First-principles data

We ran the study of doping limits (r2SCAN, against HSE06's band edges) on Ba2O(O2) (P4/nmm) and found that its p-type doping limit relative to the valence band maximum is -0.13 eV and its n-type doping limit below the conduction band minimum is 1.50 eV.

We ran the study of doping limits (r2SCAN, against HSE06's band edges) on MgSi₂B₁₂ (Pnma) and found that its p-type doping limit relative to the valence band maximum is 0.07 eV, its n-type doping limit below the conduction band minimum is 0.56 eV and its lower of the n-type and p-type doping limits is 0.07 eV.

We ran the study of doping limits (r2SCAN, against HSE06's band edges) on ScB3C3 (P-62m) and found that its p-type doping limit relative to the valence band maximum is 0.36 eV and its n-type doping limit below the conduction band minimum is -0.90 eV.

We ran the study of doping limits (r2SCAN, against HSE06's band edges) on Au₄Hf₃O₈ (R3̄m) and found that its p-type doping limit relative to the valence band maximum is -0.36 eV and its n-type doping limit below the conduction band minimum is 3.01 eV.

When Cs2ZnGeS4 (C2) is calculated with the study of doping limits (r2SCAN, against HSE06's band edges), the p-type doping limit relative to the valence band maximum is 0.57 eV and the n-type doping limit below the conduction band minimum is 0.97 eV.

When TlGaO₂ (R32) is calculated with the study of doping limits (r2SCAN, against HSE06's band edges), the p-type doping limit relative to the valence band maximum is 0.38 eV, the n-type doping limit below the conduction band minimum is 1.01 eV and the lower of the n-type and p-type doping limits is 0.38 eV.

We ran the study of doping limits (r2SCAN+rVV10, against HSE06's band edges) on Ag₂AuIn₃O₆ (C2/m) and found that its p-type doping limit relative to the valence band maximum is -0.57 eV and its n-type doping limit below the conduction band minimum is -0.17 eV.

When Nd₂GaIrO₆ (P2₁/c) is calculated with the study of doping limits (r2SCAN, against HSE06's band edges), the p-type doping limit relative to the valence band maximum is -1.57 eV and the n-type doping limit below the conduction band minimum is 2.08 eV.

When MgAl2Te4 (Aem2) is calculated with the study of doping limits (r2SCAN+rVV10, against HSE06's band edges), the p-type doping limit relative to the valence band maximum is 0.81 eV, the n-type doping limit below the conduction band minimum is 0.62 eV and the lower of the n-type and p-type doping limits is 0.62 eV.

We ran the study of doping limits (r2SCAN+rVV10, against HSE06's band edges) on Ge₂TaNb₃Te₈ (P1) and found that its p-type doping limit relative to the valence band maximum is -1.18 eV and its n-type doping limit below the conduction band minimum is -0.68 eV.

When SrGa₂S₄ (Fddd) is calculated with the study of doping limits (r2SCAN+rVV10, against HSE06's band edges), the p-type doping limit relative to the valence band maximum is 0.08 eV and the n-type doping limit below the conduction band minimum is 0.50 eV.

When Cs₅Ac₅Ta₆Nb₄O₃₅ (P4) is calculated with the study of doping limits (r2SCAN, against HSE06's band edges), the p-type doping limit relative to the valence band maximum is 1.47 eV.

We ran the study of doping limits (r2SCAN+rVV10, against HSE06's band edges) on Ga₂AsTe (P3̄m1) and found that its p-type doping limit relative to the valence band maximum is 0.04 eV and its n-type doping limit below the conduction band minimum is 0.26 eV.

We ran the study of doping limits (r2SCAN+rVV10, against HSE06's band edges) on K₂MgSe₂ (Ibam) and found that its p-type doping limit relative to the valence band maximum is 0.07 eV and its n-type doping limit below the conduction band minimum is -0.14 eV.

We ran the study of doping limits (r2SCAN, against HSE06's band edges) on Be₄MoN₄ (P6₃mc) and found that its p-type doping limit relative to the valence band maximum is 0.06 eV and its n-type doping limit below the conduction band minimum is 0.52 eV.

When tolovkite (IrSbS) (P213) is calculated with the study of doping limits (r2SCAN+rVV10, against HSE06's band edges), the p-type doping limit relative to the valence band maximum is -0.44 eV, the n-type doping limit below the conduction band minimum is -0.30 eV and the max(n-type doping limit below CBM, p-type doping limit above VBM) is -0.30 eV.

When Cd₃SnAsPSe₂ (Pmm2) is calculated with the study of doping limits (r2SCAN, against HSE06's band edges), the p-type doping limit relative to the valence band maximum is 0.05 eV and the n-type doping limit below the conduction band minimum is -0.63 eV.

When IrPS (P2₁3) is calculated with the study of doping limits (r2SCAN, against HSE06's band edges), the p-type doping limit relative to the valence band maximum is 0.28 eV and the n-type doping limit below the conduction band minimum is -0.10 eV.

We ran the study of doping limits (r2SCAN, against HSE06's band edges) on Cs₂PdTe₂ (C2/m) and found that its p-type doping limit relative to the valence band maximum is -0.76 eV and its n-type doping limit below the conduction band minimum is -0.09 eV.

We ran the study of doping limits (r2SCAN, against HSE06's band edges) on Zn₄PSe₂I (I4̄2m) and found that its p-type doping limit relative to the valence band maximum is 0.81 eV, its n-type doping limit below the conduction band minimum is 0.94 eV and its lower of the n-type and p-type doping limits is 0.81 eV.

When Ba3NF3 (P21/m) is calculated with the study of doping limits (r2SCAN, against HSE06's band edges), the p-type doping limit relative to the valence band maximum is 1.09 eV.

When Zr2TiGeO8 (I-42m) is calculated with the study of doping limits (r2SCAN, against HSE06's band edges), the p-type doping limit relative to the valence band maximum is 1.86 eV.

We ran the study of doping limits (r2SCAN+rVV10, against HSE06's band edges) on KInGe4Se9S (C2) and found that its p-type doping limit relative to the valence band maximum is 1.25 eV, its n-type doping limit below the conduction band minimum is 1.03 eV and its lower of the n-type and p-type doping limits is 1.03 eV.

We ran the study of doping limits (r2SCAN+rVV10, against HSE06's band edges) on InAl₂Sb₃ (Cmc2₁) and found that its p-type doping limit relative to the valence band maximum is -0.69 eV and its n-type doping limit below the conduction band minimum is -0.09 eV.